Computed values

According to HISS, a Si dangling bond bonded to two C atoms and one N atom near the interface between nitrided SiO2 and 4H-SiC(11-20) (0.6 Å into the 4H-SiC from interface 1, total charge +1, reaction: Si-H + H on an anion → bare Si + H2) (remark: one path at one site in one model; the same calculation in HSE06 missed its lab check) has an energy of the initial state relative to the neutral dangling bond alone, H2 in the gas and a hole at the valence edge of 4H-SiC of -3.66 eV, an energy of the transition state relative to the neutral dangling bond alone, H2 in the gas and a hole at the valence edge of 4H-SiC of -1.35 eV and an energy of the final state relative to the neutral dangling bond alone, H2 in the gas and a hole at the valence edge of 4H-SiC of -1.84 eV.